Computed values

A statistically disordered mixed crystal of Sc0.5Bi0.5VO4 (I41/amd, no. 141) was studied in HSE06, where its calculated SOC-corrected band gap equals 3.87 eV. The (001) surface plane of ReOF4 (C2/c, no. 15) (top layer F (out of ReF2), then O, F, Re, 2 F, F, F, ReF (out of ReF2), F, O, O, F, ReF2, O, F, F, Re, F, 2 F, 2 F, F, Re, F, F, O, ReF2 and F) was studied in r²SCAN+rVV10, where its displacement of surface fluorine atoms away from the middle of the slab equals -0.07 Å. S on O's site next to interstitial Li in alpha-quartz SiO2 (P3221) was studied in HSE06 (remark: S_O–Li_i(+1) is lower with its parts further apart), where its Eb (S(O)⁰ + Li(i)¹⁺ → (S(O)–Li(i))¹⁺, isolated defects minus complex) equals -0.51 eV. Y2MnFe (R3m, no. 160) was studied in r²SCAN+rVV10, where its ΔHf equals 0.18 eV per atom.